| Formula | Space group | Functional | E_form [eV atom⁻¹] |
|---|---|---|---|
| NaV11O17 | Cm | PBE+U | -2.43 |